r2SCAN ΔSCF on r2SCAN+rVV10 geometries run on bare, unpassivated (0001) surface of the α polymorph of Al2O3, surface Al atom (bonded to 3 O, and to F of the adsorbate; 0.2 Å above the adsorbate-free surface's top heavy atom) beside intact adsorbed SF6, adsorption density 0.73 nm⁻² (remark: its lab check passed, but had no case like this) finished: Al 2p3/2 BE shift from the substrate signal = 0.36 eV, Al 2p3/2 initial-state shift vs. the substrate line = -0.11 eV, final-state contribution to the Al 2p3/2 core-level shift relative to the substrate peak = 0.47 eV